## A-site-ordered perovskite NdCu3Fe4O12
r2SCAN+U results
remark: 4f moments left out
maximum local moment m_max: 3.91 Bohr magnetons
saturation magnetic polarisation Js: 0.00 T
E(lowest non-FM order) − E(FM): -192 meV per magnetic atom

## yttrium molybdenum selenide YMoSe3 [C2/m, monoclinic]
DFT (r2SCAN) results
maximum local moment m_max: 0.92 Bohr magnetons
saturation magnetic polarisation Js: 0.00 T
E(lowest non-FM order) − E(FM): -138 meV per magnetic atom

## yttrium germanide Y4Ge [P21/c, monoclinic]
DFT (r2SCAN) results
remark: the magnetic order is undecided
maximum local moment m_max: 0.40 Bohr magnetons
saturation magnetic polarisation Js: 0.14 T
unsigned degree of spin polarisation at EF: 9 %

## Lu-V-Zn compound LuV2Zn4 [I4/mmm, tetragonal]
DFT (r2SCAN) results
maximum local moment m_max: 1.49 Bohr magnetons
saturation magnetic polarisation Js: 0.00 T
unsigned degree of spin polarisation at EF: 0.00 %
E(lowest non-FM order) − E(FM): -130.3 meV per magnetic atom

## Ba5CAs2 [P21]
DFT (r2SCAN) results
remark: the magnetic order is undecided
maximum local moment m_max: 0.11 Bohr magnetons
saturation magnetic polarisation Js: 0.03 T

## lanthanum molybdenum sulfide La3MoS6 [P2/m, monoclinic]
r2SCAN+rVV10 results
maximum local moment m_max: 1.79 Bohr magnetons
saturation magnetic polarisation Js: 0.00 T
E(lowest non-FM order) − E(FM): -35 meV per magnetic atom

## MnRhSi [Pnma]
DFT (r2SCAN) results
maximum local moment m_max: 3.76 Bohr magnetons
saturation magnetic polarisation Js: 1.07 T
unsigned degree of spin polarisation at EF: 7 %
E(lowest non-FM order) − E(FM): 4 meV per magnetic atom

## LiTiO2 [Fd-3m]
DFT (r2SCAN) results
maximum local moment m_max: 0.51 Bohr magnetons
saturation magnetic polarisation Js: 0.00 T
unsigned degree of spin polarisation at EF: 0.00 %
E(lowest non-FM order) − E(FM): -8 meV per magnetic atom

## Mn2CrSbS6 [Cm]
r2SCAN+rVV10 results
remark: the magnetic order is undecided
maximum local moment m_max: 3.70 Bohr magnetons
saturation magnetic polarisation Js: 0.00 T
unsigned degree of spin polarisation at EF: 0.00 %
E(lowest non-FM order) − E(FM): -3 meV per magnetic atom

## cobalt silver antimonide Co3Ag3Sb4 [P1, triclinic]
r2SCAN+rVV10 results
maximum local moment m_max: 0.86 Bohr magnetons
saturation magnetic polarisation Js: 0.00 T
unsigned degree of spin polarisation at EF: 0.00 %

## lanthanum oxide La3O4 [P-3m1, trigonal]
DFT (r2SCAN) results
maximum local moment m_max: 0.13 Bohr magnetons
saturation magnetic polarisation Js: 0.01 T
unsigned degree of spin polarisation at EF: 26 %

## lithium manganese gallium germanide LiMn2GaGe2 [P4mm, tetragonal]
DFT (r2SCAN) results
maximum local moment m_max: 3.52 Bohr magnetons
saturation magnetic polarisation Js: 0.00 T
unsigned degree of spin polarisation at EF: 0.00 %
E(lowest non-FM order) − E(FM): -92 meV per magnetic atom

## Ag2Cu2O(SeO4) [P4/mbm, tetragonal]
r2SCAN+rVV10 results
maximum local moment m_max: 0.43 Bohr magnetons
saturation magnetic polarisation Js: 0.00 T
unsigned degree of spin polarisation at EF: 0.00 %
E(lowest non-FM order) − E(FM): -14 meV per magnetic atom

## barium lanthanum molybdenum oxide Ba3LaMo3O12 [R3c, rhombohedral]
r2SCAN+U results
remark: the magnetic order is undecided
maximum local moment m_max: 0.40 Bohr magnetons
saturation magnetic polarisation Js: 0.00 T
E(lowest non-FM order) − E(FM): -2 meV per magnetic atom

## Fe5O8 [P43212]
r2SCAN+U results
maximum local moment m_max: 3.84 Bohr magnetons
saturation magnetic polarisation Js: 0.32 T
E(lowest non-FM order) − E(FM): -249 meV per magnetic atom

## Fe-Ru-Ga compound Fe4Ru3Ga [R-3m, rhombohedral]
DFT (r2SCAN) results
maximum local moment m_max: 3.02 Bohr magnetons
saturation magnetic polarisation Js: 1.50 T
unsigned degree of spin polarisation at EF: 0.00 %
E(lowest non-FM order) − E(FM): 31.2 meV per magnetic atom

## iron indium oxide FeInO3 [P63mc, hexagonal]
r2SCAN+U results
maximum local moment m_max: 3.82 Bohr magnetons
saturation magnetic polarisation Js: 0.00 T
E(lowest non-FM order) − E(FM): -202 meV per magnetic atom

## silver manganese iron oxide AgMnFeO4 [P2/c, monoclinic]
r2SCANh results
maximum local moment m_max: 3.97 Bohr magnetons
saturation magnetic polarisation Js: 0.26 T
E(lowest non-FM order) − E(FM): -26 meV per magnetic atom

## LuVBi2 [C2/m]
r2SCAN+rVV10 results
maximum local moment m_max: 2.39 Bohr magnetons
saturation magnetic polarisation Js: 0.00 T
unsigned degree of spin polarisation at EF: 0.00 %
E(lowest non-FM order) − E(FM): -127 meV per magnetic atom

## MnFeO2(OH) [Cmc21]
r2SCAN+U+rVV10 results
maximum local moment m_max: 4.14 Bohr magnetons
saturation magnetic polarisation Js: 0.00 T
E(lowest non-FM order) − E(FM): -93.8 meV per magnetic atom

## Nb-Fe compound Nb5Fe3 [R-3m, rhombohedral]
DFT (r2SCAN) results
maximum local moment m_max: 2.48 Bohr magnetons
saturation magnetic polarisation Js: 0.00 T
unsigned degree of spin polarisation at EF: 0.00 %
E(lowest non-FM order) − E(FM): -49.2 meV per magnetic atom

## CoMnO2(BO3) [C2, monoclinic]
r2SCAN+U results
maximum local moment m_max: 2.55 Bohr magnetons
saturation magnetic polarisation Js: 0.00 T
E(lowest non-FM order) − E(FM): -16 meV per magnetic atom

## rubidium silver iron fluoride RbAgFeF6 [Cccm, orthorhombic]
r2SCAN+U results
maximum local moment m_max: 3.99 Bohr magnetons
saturation magnetic polarisation Js: 0.00 T
E(lowest non-FM order) − E(FM): -118 meV per magnetic atom

## BaCo2AsP [I4mm, tetragonal]
DFT (r2SCAN) results
remark: the magnetic order is undecided
maximum local moment m_max: 0.59 Bohr magnetons
saturation magnetic polarisation Js: 0.14 T
unsigned degree of spin polarisation at EF: 42 %
E(lowest non-FM order) − E(FM): 2 meV per magnetic atom

## Mg-V-Be compound MgVBe2 [Pmm2, orthorhombic]
DFT (r2SCAN) results
maximum local moment m_max: 1.84 Bohr magnetons
saturation magnetic polarisation Js: 0.06 T
unsigned degree of spin polarisation at EF: 2 %

## nickel germanide Ni9Ge [Cmmm, orthorhombic]
DFT (r2SCAN) results
remark: the magnetic order is undecided
maximum local moment m_max: 0.85 Bohr magnetons
saturation magnetic polarisation Js: 0.57 T
unsigned degree of spin polarisation at EF: 66 %
E(lowest non-FM order) − E(FM): 4 meV per magnetic atom

## cesium iron oxide Cs13Fe17O32 [I-4, tetragonal]
r2SCAN+U results
maximum local moment m_max: 3.83 Bohr magnetons
saturation magnetic polarisation Js: 0.85 T

## barium calcium manganese selenide Ba2CaMnSe4 [P21/m, monoclinic]
DFT (r2SCAN) results
maximum local moment m_max: 4.17 Bohr magnetons
saturation magnetic polarisation Js: 0.00 T
E(lowest non-FM order) − E(FM): -42 meV per magnetic atom

## Fe6Pd [P-3m1]
DFT (r2SCAN) results
maximum local moment m_max: 3.06 Bohr magnetons
saturation magnetic polarisation Js: 2.31 T
unsigned degree of spin polarisation at EF: 67 %
E(lowest non-FM order) − E(FM): 4 meV per magnetic atom

## potassium sodium neptunium oxide KNaNpO3 [Pmma, orthorhombic]
DFT (r2SCAN) results
maximum local moment m_max: 2.26 Bohr magnetons
saturation magnetic polarisation Js: 0.00 T
unsigned degree of spin polarisation at EF: 0.00 %
E(lowest non-FM order) − E(FM): -24 meV per magnetic atom

## calcium yttrium manganese oxide CaYMn2O6 [Pmc21, orthorhombic]
DFT (r2SCAN) results
maximum local moment m_max: 2.96 Bohr magnetons
saturation magnetic polarisation Js: 0.76 T
unsigned degree of spin polarisation at EF: 100 %
E(lowest non-FM order) − E(FM): 22 meV per magnetic atom

## strontium vanadium hydride SrV2H7 [C2/c, monoclinic]
DFT (r2SCAN) results
maximum local moment m_max: 1.39 Bohr magnetons